At the HSE06 on r2SCAN+rVV10 geometries level, ZnO in the flat-layer P6_3/mmc-type hexagonal structure (planarity imposed), 8.33% of cation sites occupied by Mg (fully relaxed Zn$_{44}$Mg$_{4}$O$_{48}$ supercell, one special quasi-random structure) (remark: not checked against measurements) shows a total energy relative to the wurtzite structure of 116.0 meV per formula unit. At the DD-PBE0 on HSE06 geometries level, N on O's site in rutile SnO2 in P42/mnm (charge +1, spin 1, about Cs symmetry, nucleus: Sn with 5 O at 1.97 to 2.07 Å and 1 N at 2.14 Å, 2.14 Å from the atom with the most spin) (remark: this charge is never the stable one; the isotropic part lacks core polarization) shows an isotropic ¹¹⁹Sn hyperfine coupling constant A$_{iso}$ of 205 MHz and a ¹¹⁹Sn dipolar hyperfine coupling T (A∥ = a$_{iso}$ + 2T) of 2.98 MHz. According to PBEsol on r2SCAN+rVV10 geometries, the Ruddlesden-Popper form of Ba$_{4}$Hf$_{3}$O$_{10}$ (I4/mmm symmetry, relaxed to zero stress, a ≤ b along the ideal RP parent axes) (remark: this method missed its lab check) has an optical dielectric constant ε$_{opt}$ (E ∥ a) of 4.58, a high-frequency dielectric constant along b of 4.58 and a high-frequency dielectric constant along c of 4.61. According to r2SCAN+rVV10, the reaction BH2* → BH* + H* (decomposition of an adsorbed fragment; the group's H moves to a surface Ge atom that is two bonds from its site, and its B atom bonds to a surface Sn atom that is bonded to its site) at the two atoms of one dimer (Ge-BH2 and Sn-H) on otherwise bare Ge(001)-(2×1) (in-plane supercell area 2.56 nm²) (remark: the surface rearranged as it relaxed) has a ZPE correction to E$_{a}$ of -0.12 eV and a ZPE correction to the reaction energy of -0.06 eV. At the ωB97X-D3(BJ) level, the transition state of the gas-phase silylation Ti(N(CH3)2)3Cp + Si2H6 → Ti(N(CH3)2)2(SiH3)Cp + SiH3N(CH3)2 (singlet path) shows a r_Si–N (forming bond) of 1.85 angstrom and a Mayer bond order of the forming Si-N bond of 0.74. According to r2SCAN meta-GGA, an O atom (bonded to 1 Ga and 3 Zn; 2.67 Å from the defect) at interstitial H (charge -1; as H on metal; nearest metals Zn at 1.7 Å, Zn at 1.9 Å, Zn at 2.3 Å, Zn at 2.8 Å and Zn at 3.0 Å) in gallium zinc oxide (amorphous, 1 Ga per 1 Zn) (remark: not checked against measurements; a learned potential made the glass; usually not the lowest form at this charge; includes a lasting rearrangement of the glass; without the cell's charged background, about 0.2 eV higher per unit of positive charge; with the core hole its sign may differ) has an initial-state ΔBE(O 1s) vs. the O mean in the defect-free film of 0.24 eV and an initial-state oxygen 1s core-electron binding energy minus that of the same atom without the defect of -0.28 eV. At the PBE0-D3(BJ) level, the gas-phase reaction SnCl4(PH3) → SnCl4 + PH3 (remark: not checked against measurements) shows a bond dissociation enthalpy, ΔH_298 of 16.2 kJ/mol and an entropy change of the reaction at 298 K and 1 bar of 128 J/(mol K). At the optB88-vdW//rev-vdW-DF2 level, MoBr$_{3}$(ads) on Mo(321) (remark: the same calculation in rev-vdW-DF2 missed its lab check on binding energies; some starts fell apart, so it may be short-lived) shows a ΔG$_{ads}$ (harmonic approximation, 200 °C, 10 Pa) of -4.47 eV, a ΔG$_{ads}$ (harmonic approximation, 300 °C, 10 Pa) of -4.18 eV and a ΔG$_{ads}$ (harmonic approximation, 400 °C, 10 Pa) of -3.90 eV. According to harmonic transition-state theory on r2SCAN+rVV10//rev-vdW-DF2, the reaction CHCCHCC* → CCHCC* + CH* on Ru(0001) (remark: the same calculation in rev-vdW-DF2 missed its lab check on barriers) has a log10 k$_{fwd}$ (s⁻¹) at 200 °C of 0.6, a log10 k$_{fwd}$ (s⁻¹) at 300 °C of 2.8, a log10 k$_{fwd}$ (s⁻¹) at 400 °C of 4.4 and a 300 °C reverse rate constant per site at unit coverages, log10(k/s⁻¹) of 2.1. At the r2SCAN meta-GGA level, a Ga atom (bonded to 5 O; 3.78 Å from the defect) at an O vacancy holding one H (charge +1; as H on metal; the missing O was bonded to 3 In and 1 Zn; nearest metals In at 2.1 Å, In at 2.3 Å, Zn at 2.3 Å, In at 2.4 Å and Zn at 3.2 Å) in a-In–Ga–Zn–O with cation ratio In:Ga:Zn = 4:2:3 (remark: not checked against measurements; a learned potential made the glass; without the cell's charged background, about 0.2 eV higher per unit of positive charge; with the core hole its sign may differ) shows an initial-state ΔBE(Ga 1s) vs. the Ga mean in the defect-free film of -0.10 eV and an initial-state gallium 1s core-electron binding energy minus that of the same atom without the defect of 0.10 eV. At the harmonic transition-state theory on r2SCAN+rVV10//rev-vdW-DF2 level, the reaction CH3NH2* → CH2NH2* + H* on Al-terminated Al3Ta(110) (remark: the same calculation in rev-vdW-DF2 missed its lab check on barriers) shows a log10 k$_{fwd}$ (s⁻¹) at 200 °C of -3.7, a log10 k$_{fwd}$ (s⁻¹) at 300 °C of -0.9, a log10 k$_{fwd}$ (s⁻¹) at 400 °C of 1.1 and a log10 of the reactive sticking coefficient at 300 °C of -7.6. According to ωB97M-V//ωB97X-D3(BJ), the reactant complex of the gas-phase abstraction Ru(C6H6)(chd) + OH → Ru(cyclo[CH2CHCHCHCHCH])(C6H6) + H2O (doublet; chd: 1,3-cyclohexadiene) (remark: not checked against measurements) has a H(298 K) − ΣH(free reactants, 298 K) of -143.5 kJ/mol. According to PBEsol on rescaled r2SCAN geometries, a free-standing 1.15 nm thick (111) film of Al in Fm-3m (5 atomic layers, with 7.3 Cl atoms/nm² adsorbed in an ordered layer on the top face, 300 K, current along [1-21]) (remark: not checked against measurements; the adsorbed atoms are so close that they probably repel and overlap) has a width-normalized ballistic conductance at ΔE$_{F}$ = -0.2 eV of 13.4 G₀/nm, a width-normalized ballistic conductance at ΔE$_{F}$ = -0.1 eV of 13.0 G₀/nm, a width-normalized ballistic conductance at ΔE$_{F}$ = +0.1 eV of 14.9 G₀/nm and a width-normalized ballistic conductance at ΔE$_{F}$ = +0.2 eV of 14.6 G₀/nm. According to RPBE on r2SCAN geometries, slip by 1/2[1-10] on (111) in Ni3Ga in Pm-3m (between atomic planes 2.04 Å apart) (remark: not checked against measurements) has an unstable stacking fault energy γ$_{usf}$ with relaxation only normal to the slip plane of 649 mJ/m² and a generalized stacking fault energy (GSFE) at the end of the slip path, relaxed only normal to the fault plane of 135 mJ/m². At the DD-r2SCAN level, Ge$_\text{i}$ in zinc blende Si$_{0.5}$Ge$_{0.5}$ in F$\bar{4}$3m (alloy with ordered site occupancy, spin-only moment 1 μ_B at charge state +1, 0 μ_B at charge state 0, higher-energy metastable configuration at charge state +1) (remark: one charge is never the lowest (negative U); the same atoms are lower as another defect; one vibration describes it poorly; such values missed their lab check) shows a Huang-Rhys parameter for charge state +1, from the relaxed geometry of charge state 0 of 31, an effective phonon frequency ħΩ for charge state +1 in the +1/0 configuration coordinate diagram of 10 meV, a Huang-Rhys parameter for charge state 0, from the relaxed geometry of charge state +1 of 27, an effective phonon frequency ħΩ for charge state 0 in the +1/0 configuration coordinate diagram of 15 meV and an emission FWHM at 0 K for electron capture in charge state +1 of 0.12 eV. According to ωB97M-V//ωB97X-D3(BJ), the gas-phase DI channel e⁻ + WH$_{2}$Cl$_{4}$ → 2e⁻ + WHCl$_{4}$⁺ + H (remark: not checked against measurements) has a thermochemical onset at 0 K of 10.19 eV. According to LAK on r2SCAN geometries, an O atom (neighbours In at 2.10 Å (which has 5 O), In at 2.13 Å (5 O), In at 2.14 Å (5 O), Zn at 2.41 Å (5 O); 2.88 Å from the defect) at an O vacancy holding one H (charge +1; as H on metal; the missing O was bonded to 4 In; nearest metals In at 2.0 Å, In at 2.2 Å, In at 2.8 Å, In at 3.0 Å and In at 3.6 Å) in indium zinc oxide (amorphous, 5 In per 1 Zn) (remark: such values missed their lab check; a learned potential made the glass) has an electric quadrupole coupling constant C_Q of the O-17 nucleus of 4.97 MHz and an EFG asymmetry parameter η of 0.54. At the ωB97X-D3(BJ) level, gaseous SiMe2(NMe2)2⁺ (doublet, cation of: bis(dimethylamino)dimethylsilane) shows a Si–C distance (center to ligand) of 1.842 angstrom, a Si–N distance (center to ligand) of 1.764 angstrom, an angle between two Si–C bonds of 113 degrees, a θ_C-Si-N of 112 degrees and an angle between two Si–N bonds of 94 degrees. According to DFT (PBEsol), tetragonal (P42/nmc) Hf$_{0.5}$Zr$_{0.5}$O$_{2}$:Sc with Sc at a cation-site fraction of 6.25% and compensating V_O at an O-site fraction of 1.56% (Hf$_{15}$Zr$_{15}$Sc$_{2}$O$_{63}$ SQS supercell, one configuration, matched to the polar phase's (001) plane at 0% biaxial strain, own lowest-energy orientation) (remark: not checked against measurements) has a direction-averaged optical permittivity of 5.31. According to ωB97M-V without VV10//ωB97X-D3(BJ), gaseous SbH2(NEtMe) (name: (ethylmethylamido)dihydridoantimony) has a dipole moment of 0.68 D. According to ωB97M(2)//PBE0-D3(BJ), the gas-phase reaction PMe2(iPr) → PMe2 + iPr has a bond dissociation enthalpy, ΔH_298 of 296.8 kJ/mol. At the r2SCAN+rVV10 level, the reaction O-Hf(C5H5)(NMe2)2* + NH2 → O-Hf(C5H5)(NMe2)(NMeCH2)* + NH3 (hydrogen abstraction by a radical; following O-H* + HfCp(NMe2)3 → O-Hf(C5H5)(NMe2)2* + HNMe2; the grafted Hf is bonded to one O of the surface) on α-cristobalite SiO2(101) with 4.9 single silanols per nm² (1.63 nm² cell) (remark: not checked against measurements) shows a pre-reaction adsorption energy, negative when bound of -0.20 eV, a net reaction energy including product desorption, from separated reactants to separated products of -0.78 eV, a reaction energy from separated reactants to separated products, best site found of -0.83 eV, an energy of reaction from isolated reactants to adsorbed products, before any product desorbs of -1.05 eV and a desorption energy of the gas-phase product of 0.27 eV. At the r2SCAN meta-GGA level, cubic TiN in Fm$\bar{3}$m (uniaxial deformation normal to the (110) planes, Poisson effect suppressed) (remark: run without spin, though a magnetic state lies lower at the highest stress; past the first instability in r2SCAN) shows a true tensile stress σ at ε = 27% of 58.4 GPa, a true tensile stress σ at ε = 30% of 58.5 GPa, a true tensile stress σ at ε = 33% of 58.2 GPa, a true tensile stress σ at ε = 36% of 57.8 GPa and a true tensile stress σ at ε = 39% of 57.2 GPa. At the HSE06 (partly with r2SCAN force constants) + T-matrix and Boltzmann transport level, Ta$_\text{B}$ in zinc blende BP (off-centre Ta configuration, q = +2, n$_{def}$ = 1 × 10^20 cm^-3, phonon–electron scattering omitted) (remark: the same calculation in r2SCAN missed its lab check on dopants that give free carriers; from a small supercell, whose images affect the defect strongly) shows a mean phonon-defect scattering rate τ⁻¹ at a frequency of 1.5 THz of 1.6 ns⁻¹, a mean phonon-defect scattering rate τ⁻¹ at a frequency of 2 THz of 8.0 ns⁻¹, a mean phonon-defect scattering rate τ⁻¹ at a frequency of 3 THz of 460 ns⁻¹, a mean phonon-defect scattering rate τ⁻¹ at a frequency of 4 THz of 370 ns⁻¹, a mean phonon-defect scattering rate τ⁻¹ at a frequency of 6 THz of 110 ns⁻¹ and a mean phonon-defect scattering rate τ⁻¹ at a frequency of 8 THz of 170 ns⁻¹. According to ωB97M-V/C-PCM//B3LYP-D4, aqueous Si–H oxidation of SiH$_{3}$-H with H$_{2}$O$_{2}$ as the oxidant (oxidation in a single elementary step, 1 molar etchant, 3 more waters included explicitly) (remark: this method missed its lab check) has a free energy of the pre-reaction complex with respect to the isolated reactants at 25 °C of 28.8 kJ/mol, a ΔG‡ relative to separated reactants (Si-O and H-O forming, Si-H and O-O breaking, 25 °C) of 143.1 kJ/mol and a ΔG of the product complex vs. separated reactants (25 °C) of -405.5 kJ/mol. According to r2SCAN+rVV10, a free-standing (001) film of 6 cation layers cut from non-polar orthorhombic (Pbcn) ZrO2 (indexed on a 5.0 × 5.6 × 5.2 Å cell, bare) (remark: not checked against measurements; the Pbcn crystal isn't quite a minimum; the film left that phase as it relaxed, and what it became depends on the search) has an average Bader charge on the cations of cation plane 1, counting inwards from the surface (mean of the two sides) of 2.58 e, an average Bader charge on the cations of cation plane 2, counting inwards from the surface (mean of the two sides) of 2.66 e and an average Bader charge on the cations of cation plane 3, counting inwards from the surface (mean of the two sides) of 2.67 e. According to ωB97M-V/SMD//B3LYP-D4, Si-N bond breaking by H2O (NH$_{3}$-assisted, aqueous, Si3N4 cluster model Si(NHSiH$_{3}$)$_{3}$-NH$_{2}$) (microsolvated by 3 extra waters, 1 mol/L etchant, associative route) (remark: this method missed its lab check; the change with temperature is unreliable; ωB97M-V's Si-N barriers are far below those from measured etch rates) has a ΔG‡ at 80 °C (maximum rise in G from the reactants or any prior minimum) of 80.9 kJ/mol and a decadic logarithm of the Eyring–Polanyi rate per bond in s⁻¹ at 80 °C with etchant at 1 mol dm⁻³ of 0.9. According to DD-r2SCAN, interstitial Ir in wurtzite GaN in P63mc (net spin 0 μB at charge +3 and 1 μB at charge +2, in a metastable form at charge +2) (remark: one charge is never the lowest (negative U)) has a (3+/2+) defect level above the top of the valence band of 1.82 eV and a (3+/2+) defect level below the bottom of the conduction band of 1.87 eV. At the harmonic transition-state theory on r2SCAN+rVV10//rev-vdW-DF2 level, the reaction Ti(N(CH3)2)(Cp)* → Ti(Cp)* + N(CH3)2* on Si/Ti-terminated C54-TiSi2(131) (axes a < b < c) (remark: the same calculation in rev-vdW-DF2 missed its lab check on barriers) shows a log10 k$_{fwd}$ (s⁻¹) at 200 °C of -2.0, a log10 k$_{fwd}$ (s⁻¹) at 300 °C of 0.8, a log10 k$_{fwd}$ (s⁻¹) at 400 °C of 2.7 and a 300 °C reverse rate constant per site at unit coverages, log10(k/s⁻¹) of 6.7. At the ωB97X-D3(BJ) level, gaseous GeF2(NH2)⁻ (singlet, anion of: amidodifluorogermanium) shows a length of the shortest bond between central Ge and ligand F of 1.830 angstrom, a longest centre–ligand distance r$_{max}$(Ge–F) of 1.850 angstrom, a distance between the germanium and nitrogen atoms of 1.916 angstrom, an angle between two Ge–F bonds of 94 degrees, a smallest angle between Ge–F and Ge–N bonds at the same Ge atom of 93 degrees and a largest ∠F–Ge–N of 98 degrees. According to transition-state theory on optB88-vdW//r2SCAN+rVV10, H2 adsorbed on amorphous Al2O3 with 7.2 OH per nm², carrying the product of O-H* + WF6 → O-WF5* + HF (1.11 nm² cell, gas at 10 Pa) (remark: not checked against measurements; one patch of a glass that a learned potential made; the precursor's own reaction is doubtful; the slab has a lower form) has a log₁₀ of the equilibrium fractional surface coverage of the undissociated molecule at 250 °C, reactions excluded of -8.0. At the DFT (PBEsol) level, LiPd2Sn in Fm-3m (remark: not checked against measurements; the lattice has imaginary phonons at 295 K in one or more functionals) shows an areal ballistic conductance for transport normal to the (001) plane of 0.920 ×10¹⁵ S/m², an areal ballistic conductance for transport normal to the (110) plane of 0.912 ×10¹⁵ S/m², an areal ballistic conductance for transport normal to the (111) plane of 0.928 ×10¹⁵ S/m² and a ballistic conductance per area, mean over all planes of 0.918 ×10¹⁵ S/m².